amorphous SiO₂ with 4.1 OH groups/nm², C atom (in C3H7Cl2Si; bonded to 3 H and C) of the adsorbed product of the step O-H* + Si(nPr)Cl3 → O-Si(nPr)Cl2* + HCl, coverage 0.69 per nm² by r2SCAN on r2SCAN+rVV10 geometries (remark: one small patch, and a learned potential made the glass; the surface is metastable, as it has a lower form; the product may have lower forms) => Bader charge of C (ground state) 0.04 e, Bader charge of C (with the core hole, counting its charge) -1.08 e, adsorbate's gain of Bader electrons with the core hole (which overstates the charge transfer) 0.04